Task: estimate the DFT (r2SCAN) result for V$_2$FePd$_5$ intermetallic (I4/mmm) (remark: doubtful; without LO-TO splitting).
Answer: highest zone-center phonon frequency 260 cm⁻¹